{"compound": "(110)-oriented tetragonal Ca₃Mg₂Ag surface", "space_group": "#123", "system": "7.9 Å film", "method": "DFT (r2SCAN)", "average nearest-neighbor distance [Å]": 3.213, "slab thickness between the outermost nuclei [Å]": 5.571, "minimum interatomic distance [Å]": 3.043}
{"compound": "NiAs-type MgTe", "system": "Ti substitutional on Mg (TiMg), 1 in 36", "experiment": "undoped MgTe (zincblende, F-43m): band gap 3.4 eV (direct, low temperature)", "method": "SCAN+rVV10", "remark": "doubtful: the run may have ended in a false, metastable or unconverged electronic or spin state", "calculated maximum gap around the Fermi energy [eV]": 0.617, "calculated HOMO-LUMO energy gap ΔEHL [eV]": 0.000}
{"compound": "tetragonal MnAu₉Ag₂", "space_group": "#123", "system": "neutral Mn on the Au site (MnAu) (site 3 of 4), 24-atom cell, from the pure elements", "method": "DFT (r2SCAN)", "remark": "not the ground state", "defect formation enthalpy ΔHf [eV]": -0.54}
{"compound": "PdZrAs2", "space_group": "P4/nmm", "system": "(100) surface, 7.7 Å film", "method": "PET-OMat-S (machine-learned potential)", "surface energy γ [J/m^2]": 1.09}
{"compound": "rhombohedral Cr₂TiTa₂C₅", "space_group": "#160", "method": "DFT (r2SCAN)", "remark": "not the ground state", "a-axis length [Å]": 3.102, "unit cell dimension c [Å]": 36.56}
{"compound": "monoclinic TaMnFe₂Co₄As₄", "space_group": "#6", "method": "DFT (PBEsol)", "calculated VBM–CBM gap [eV]": 0.00}
{"compound": "(110)-oriented tetragonal AgCl surface", "space_group": "#136", "system": "12.5 Å film", "method": "DFT (PBEsol)", "average nearest-neighbor distance [Å]": 2.493, "slab thickness between the outermost nuclei [Å]": 9.997, "minimum interatomic distance [Å]": 2.424}
{"compound": "PbFCl-type GdOCl", "method": "MS1", "magnetic moment per atom [Bohr magnetons per atom]": 2.33}
{"compound": "hexagonal CeCo₃B₂", "space_group": "#191", "method": "DFT (PBEsol)", "electronic DOS in a window of about ±0.4 eV centered on the Fermi energy [states/eV per atom]": 0.768}
{"compound": "Mg2RhIn3", "space_group": "Pmma", "system": "neutral Mg interstitial, 24-atom cell", "method": "DFT (r2SCAN)", "displacement d_max of the most displaced host atom [Å]": 0.648}
{"compound": "Ir2NiGe4", "space_group": "C2/m", "system": "(001) surface, 11.1 Å film", "method": "MACE-MPA-0 (machine-learned potential)", "surface energy γ [J/m^2]": 1.19}
{"compound": "(001)-oriented orthorhombic BaHfSe₃ surface", "space_group": "#63", "system": "13.0 Å film", "method": "BEEF-vdW", "E_vac − E_CBM [eV]": 3.94}
{"compound": "(001)-oriented monoclinic MnSbTe surface", "space_group": "#14", "system": "11.8 Å film", "method": "DFT (r2SCAN)", "remark": "doubtful: it includes the strain energy of another functional's geometry", "surface energy γ [J/m^2]": 0.36}
{"compound": "cubic Pt₁₂SnPb₃", "space_group": "#229", "method": "vdW-DF2", "atomic volume [Å3/atom]": 19.6}
{"compound": "tetragonal Mg₄ScTi₃Rh₄Pt₄", "space_group": "#111", "method": "MS-B86bl", "remark": "doubtful: it includes the strain energy of another functional's geometry", "alloy formation enthalpy from the P-42m parent compounds MgScRhPt and MgTiRhPt [meV/atom]": -5.817}
{"compound": "NbPt3", "system": "(100) film, about 9 Å thick", "method": "hybrid DFT (HSE06)", "calculated VBM–CBM gap [eV]": 0.00}